Simulation summary

isolated Sn(ads) at step B (triangular microfacet) of Ag(111) by transition-state theory on PBEsol with r2SCAN+rVV10's prefactor (remark: the same calculation in r2SCAN+rVV10 missed its lab check on barriers; the adatom is metastable, as it's lower once it enters or rearranges the surface) → step-down hop rate per path at 25 °C 250 s⁻¹, step-down hop rate per path at 100 °C 22000 s⁻¹, step-down hop rate per path at 250 °C 3.6e+06 s⁻¹, step-down hop rate per path at 400 °C 6.1e+07 s⁻¹
single tantalum adatom at an A-type step, with its square microfacet, on Ir(111) by transition-state theory on r2SCAN+rVV10 (remark: this method missed its lab check on barriers) → step-down hop rate per path at 25 °C 1.1e-09 s⁻¹, step-down hop rate per path at 100 °C 2.2e-05 s⁻¹, step-down hop rate per path at 250 °C 1.8 s⁻¹, step-down hop rate per path at 400 °C 940 s⁻¹
isolated W(ads) at step B (triangular microfacet) of Ru(0001) by transition-state theory on RPBE with PBEsol's prefactor (remark: the same calculation in r2SCAN+rVV10 missed its lab check on barriers; the adatom is metastable, as it's lower once it enters or rearranges the surface) → step-down hop rate per path at 25 °C 4e-06 s⁻¹, step-down hop rate per path at 100 °C 0.015 s⁻¹, step-down hop rate per path at 250 °C 180 s⁻¹, step-down hop rate per path at 400 °C 32000 s⁻¹
a single Ru adatom at a close-packed step of Ni(100) by transition-state theory on RPBE (remark: the same calculation in r2SCAN+rVV10 missed its lab check on barriers; the adatom is metastable, as it's lower once it enters or rearranges the surface) → step-down hop rate per path at 25 °C 1.4e-09 s⁻¹, step-down hop rate per path at 100 °C 2.7e-05 s⁻¹, step-down hop rate per path at 250 °C 2.1 s⁻¹, step-down hop rate per path at 400 °C 1100 s⁻¹
single indium adatom at an A-type step, with its square microfacet, on Pt(111) by transition-state theory on r2SCAN+rVV10 with PBEsol's prefactor (remark: this method missed its lab check on barriers; the slab's magnetism may be an artefact) → step-down hop rate per path at 25 °C 1e+09 s⁻¹, step-down hop rate per path at 100 °C 4.4e+09 s⁻¹, step-down hop rate per path at 250 °C 2.4e+10 s⁻¹, step-down hop rate per path at 400 °C 6e+10 s⁻¹
a single Zn adatom at a close-packed step of Rh(100) by transition-state theory on r2SCAN+rVV10 with PBEsol's prefactor (remark: this method missed its lab check on barriers; the program warned about an electronic state; the slab's magnetism may be an artefact) → step-down hop rate per path at 25 °C 0.0018 s⁻¹, step-down hop rate per path at 100 °C 2.3 s⁻¹, step-down hop rate per path at 250 °C 7700 s⁻¹, step-down hop rate per path at 400 °C 700000 s⁻¹
isolated Pt(ads) at step B (triangular microfacet) of Al(111) by transition-state theory on RPBE with r2SCAN+rVV10's prefactor (remark: the same calculation in r2SCAN+rVV10 missed its lab check on barriers; the adatom is metastable, as it's lower once it enters or rearranges the surface) → step-down hop rate per path at 25 °C 240 s⁻¹, step-down hop rate per path at 100 °C 24000 s⁻¹, step-down hop rate per path at 250 °C 4.6e+06 s⁻¹, step-down hop rate per path at 400 °C 8.5e+07 s⁻¹
single aluminum adatom at an A-type step, with its square microfacet, on Pd(111) by transition-state theory on RPBE with PBEsol's prefactor (remark: the same calculation in r2SCAN+rVV10 missed its lab check on barriers; the adatom is metastable, as it's lower once it enters or rearranges the surface; the slab's magnetism may be an artefact) → step-down hop rate per path at 25 °C 2500 s⁻¹, step-down hop rate per path at 100 °C 180000 s⁻¹, step-down hop rate per path at 250 °C 2.5e+07 s⁻¹, step-down hop rate per path at 400 °C 3.7e+08 s⁻¹
isolated Nb(ads) at step B (triangular microfacet) of Ti(0001) by transition-state theory on r2SCAN+rVV10 with PBEsol's prefactor (remark: this method missed its lab check on barriers; the adatom is metastable, as it's lower once it enters or rearranges the surface) → step-down hop rate per path at 25 °C 2.4e-13 s⁻¹, step-down hop rate per path at 100 °C 2.3e-08 s⁻¹, step-down hop rate per path at 250 °C 0.011 s⁻¹, step-down hop rate per path at 400 °C 16 s⁻¹
single zirconium adatom at an A-type step, with its square microfacet, on Re(0001) by transition-state theory on PBEsol with r2SCAN+rVV10's prefactor (remark: the same calculation in r2SCAN+rVV10 missed its lab check on barriers) → step-down hop rate per path at 25 °C 0.088 s⁻¹, step-down hop rate per path at 100 °C 44 s⁻¹, step-down hop rate per path at 250 °C 52000 s⁻¹, step-down hop rate per path at 400 °C 2.6e+06 s⁻¹
single zinc adatom at an A-type step, with its square microfacet, on Cu(111) by transition-state theory on r2SCAN+rVV10 (remark: this method missed its lab check on barriers) → step-down hop rate per path at 25 °C 2.2e+07 s⁻¹, step-down hop rate per path at 100 °C 2.2e+08 s⁻¹, step-down hop rate per path at 250 °C 3.1e+09 s⁻¹, step-down hop rate per path at 400 °C 1.4e+10 s⁻¹